First-principles data

With r2SCAN, of the electrons alone, at long wavelengths, we obtain for hexagonal GaTe a birefringence of 0.441 and a refractive index of 2.884. With r2SCAN+rVV10, we obtain for the (011) surface plane of orthorhombic BaAl2Se4 [Cccm] an ionization energy of 6.19 eV.